Calculated properties

| Crystal | Space group | Case | Method | Work function [eV] | expt. |
|---|---|---|---|---|---|
| rhombohedral Nb₃ReOs | R3̄m, #166 | (101̄4)-oriented surface | r²SCAN | 3.68 | - |
| NiAs-type PtSb | P6₃/mmc, #194 | (101̄0)-oriented surface | r²SCAN | 4.61 | - |
| orthorhombic FeAlB | Cmcm, #63 | (1 7 0)-oriented surface | r²SCAN | 4.52 | - |
| Y3Ni2RhSb3 | Imm2 | (130) surface, no spin | PBEsol | 3.86 | - |
| tetragonal Zr₃Ni | I4̄2m, #121 | (1 1 0)-oriented surface | r²SCAN | 3.54 | - |
| orthorhombic CuBi | Pmma, #51 | (0 0 1)-oriented surface | r²SCAN | 3.89 | - |
| tetragonal Gd₅IrTe₄ | I4/m, #87 | (3 1 0)-oriented surface | r2SCAN+rVV10 | 3.26 | - |
| α-Bi | - | (0001)-oriented surface | r2SCAN+rVV10 | 4.12 | Bi (R-3m): work function 4.22 eV (photoelectric) |
| rhombohedral Ca₂Bi₁₂Se₂₁ | R3̄, #148 | (0001)-oriented surface | r2SCAN+rVV10 | 6.24 | - |
| Ac3BC2N | P2/m | (011) surface | r²SCAN | 2.76 | - |
| MnP-type PdSi | Pnma, #62 | (0 1 1)-oriented surface | r²SCAN | 4.80 | - |
| monoclinic AgCu₄ZnO₈ | C2/m, #12 | (1 0 0)-oriented surface | r²SCAN | 6.36 | - |
| orthorhombic Nb₃N | Pnma, #62 | (1 0 0)-oriented surface | r²SCAN | 3.61 | - |
| RaNbO3 | Pm-3m | (310) surface | r²SCAN | 2.32 | - |
| hexagonal Li₂PtGa | P6₃/mmc, #194 | (0001)-oriented surface | r²SCAN | 2.85 | - |
| monoclinic Ti₅Fe₂Ru₈Sn₂Si₃ | C2/m, #12 | (1 0 1)-oriented surface, spin-paired calculation | r2SCAN+rVV10 | 4.48 | - |
| Ba2PdHO2 | Immm | (112) surface | r2SCAN+rVV10 | 3.03 | - |
| cubic HgPb₃ | Pm3̄m, #221 | (2 1 1)-oriented surface | r²SCAN | 3.96 | - |
| orthorhombic Nb₂GaGe₂Si | Pmma, #51 | (0 0 1)-oriented surface | r²SCAN | 4.28 | - |
| trigonal RePd₂ | P3̄m1, #164 | (0001)-oriented surface | r2SCAN+rVV10 | 4.38 | - |
| orthorhombic FePd₅ | Cmmm, #65 | (1 0 0)-oriented surface | r²SCAN | 4.81 | - |
| hexagonal Ta₃Sn₂C₂ | P6₃/mmc, #194 | (0001)-oriented surface | r²SCAN | 4.95 | - |
| cubic ScRu₂Al | Fm3̄m, #225 | (3 3 1)-oriented surface | r²SCAN | 4.10 | - |
| orthorhombic YTaC₂ | Pnma, #62 | (2 0 1)-oriented surface | r²SCAN | 3.24 | - |